According to HSE06@PBE, Mg3ZnO4 (Pm-3m, #221) (-4.5% strain along [111], no Poisson relaxation) has a computed electronic band gap of 4.27 eV.
According to DFT (LDA), InVO2Se2 (P-6m2, #187) has a spin polarisation of the electronic states near the Fermi level of -25.36 % and a maximum site-projected spin moment of 0.426 μ_B.